First-principles data

K2MnTe2 in Ibam
functional: r2SCAN+rVV10 shifted to the HSE06 gap
index of refraction for a-polarized light (589 nm): 2.23
refractive index n along [010] at λ = 589 nm: 2.24
refractive index along the c axis at 589 nm: 2.37

Sr2HfZrO6 in Fm-3m
functional: HSE06 hybrid DFT
calculated VBM–CBM gap: 5.09 eV

Cu₄Sr₃ in Cmcm, #63
functional: r2SCAN meta-GGA
formation energy: 0.00 eV atom⁻¹

NiCoV₂ in P4/mmm, #123
functional: r2SCAN meta-GGA
C_abs/V of a small sphere in water (400–700 nm): 9.9 μm²/μm³
C_abs/V of a small sphere in water (700–1350 nm): 3.6 μm²/μm³

In₇Sr in Fm3̄m, #225
functional: r2SCAN meta-GGA
Sr 4d PDOS at E_F (states/eV/Sr atom): 0.50
In 5s PDOS at E_F (states/eV/In atom): 0.14
In 5p PDOS at E_F (states/eV/In atom): 0.38

NbKRbBr₆ in P3̄1c, #163
functional: r2SCAN+rVV10
mean Rb Bader volume: 29.4 Å³
mean K Bader volume: 22.6 Å³
mean Nb Bader volume: 13.4 Å³
mean Br Bader volume: 41.7 Å³

Hg2PaF6 in P-31m
functional: r2SCAN meta-GGA
Drude plasma energy ħΩ_p: 2.86 eV
RMS Fermi velocity: 8.87 ×10⁵ m/s
electrical resistivity times electron MFP: 53.1 ×10⁻¹⁶ Ω m²
lowest Drude plasma frequency: 0.21 eV
largest principal plasma frequency: 3.50 eV
ρ_0λ along the best axis: 35.4 ×10⁻¹⁶ Ω m²

MoIn₂CsF₈ in P1̄, #2
functional: r2SCAN+U
average Cs Bader charge: 0.95 e
average In Bader charge: 1.52 e
average Mo Bader charge: 2.17 e
average F Bader charge: -0.77 e

WTlCsCl₆ in P312, #149
functional: r2SCAN+U+rVV10
V/N: 35.5 Å³ per atom

SnAuLa₂ in P2₁/m, #11
functional: r2SCAN meta-GGA
net spin moment: 0.16 Bohr magnetons per atom

Fe₂MoV₃ in P4/mmm, #123
functional: r2SCAN meta-GGA
color coordinate L*: 80
CIELAB a*: -1
yellowness (b*): 1
CIELAB chroma C*: 1

Sn₈MgLa₂ in P4/mmm, #123
functional: r2SCAN meta-GGA
mean La Bader volume: 23.1 Å³
mean Mg Bader volume: 7.0 Å³
mean Sn Bader volume: 31.5 Å³

Li₂NaBP₂O₈ in P1̄, #2
functional: r2SCAN meta-GGA
B_0: 67 GPa

NpU₂Na₃N₆ in C2/m, #12
functional: r2SCAN meta-GGA
μ_U: 0.75 μB
μ_Np: 2.25 μB

NbIn₂Br₄Cl₂ in C2/m, #12
functional: r2SCAN+rVV10
calculated minimum direct energy gap: 0.57 eV

SnTe₃ in P4/mmm, #123
functional: r2SCAN+rVV10
formation energy: -0.09 eV atom⁻¹